DFT results

Within r²SCAN with HSE06 band edges, Sm_{Ba} in Ba3HfF10 in Cmcm, No. 63 (Wyckoff position 4c at (0, 0.11, 0.25), growth conditions giving the defect its lowest formation energy) (remark: further charges may be stable) is found to have a formation energy with the Fermi level at midgap of -1.53 eV.
Within r²SCAN+rVV10 with HSE06 band edges, V_{Se} in ordered Cd0.5Zn0.5Se in R3m, No. 160 (3a site, fractional coordinates 0, 0, 0.62, growth limit where the defect forms most readily) is found to have a formation energy with the Fermi level at midgap of 0.75 eV.